crystal; space group; case; method; remark; result
Ta5Nb2Ni6; -; film, in (10-11) orientation,, thickness: approx. 8 Å, indexing: ordered cell, substitution: Mo for outermost Nb; HISS; -; theoretical energy gap 0.00 eV
Ca2CdAs2; Cmc21; neutral As vacancy (6-fold site), 30-atom cell, from the pure elements; rev-vdW-DF2; doubtful: it includes the strain energy of another functional's geometry; defect formation enthalpy ΔHf 2.27 eV
NbRu2Al; No. 225; -; optB88-vdW; -; density of electronic states g(E) within roughly 0.4 eV on either side of the Fermi level 0.118 states/eV per atom
Ba2SrPbSe4; P2/m; neutral Ba vacancy (site 2 of 2), 32-atom cell, from the pure elements; DFT (PBEsol); doubtful; defect formation enthalpy ΔHf 6.57 eV
SrCa2Al; P4/mmm; -; SevenNet-0 (machine-learned potential); -; E_f -0.06 eV per atom
MoSi2-type Au2Al; -; (100)-oriented surface, t_film = 6.7 Å; HISS; -; density of electronic states g(E) within roughly 0.2 eV on either side of the Fermi level 0.296 states/eV per atom
YIr2P2; No. 129; -; DFT (PBEsol); -; bulk modulus B0 207 GPa
BaCaMnCoO5; No. 139; -; r2SCAN meta-GGA; -; "crystal density 5.520 g/cm^3; mean nearest-neighbour (NN) spacing 2.058 angstrom; a 5.499 angstrom; lattice parameter c 14.78 angstrom; average distance between Mn and its 5 nearest neighbours 1.917 angstrom; average distance between Co and its 5 nearest neighbours 1.984 angstrom"